Calculated properties

crystal, space group, system, method, WF [eV]
(110)-oriented La2Fe2P2N surface, C2/m, thickness t = 10.4 Å, rMS-RPBEl, 1.8
(101)-oriented Ca4Ga2N surface, I4_1/amd, thickness t = 9.3 Å, PBEsol, 2.4
michenerite (PdBiTe), -, "(001) face, thickness t = 13.3 Å", vdW-DF3-opt1, 4.6
Nb2IrAl3, P63/mmc, "(10-10) surface, 8.9 Å film", r2SCAN+SOC, 3.9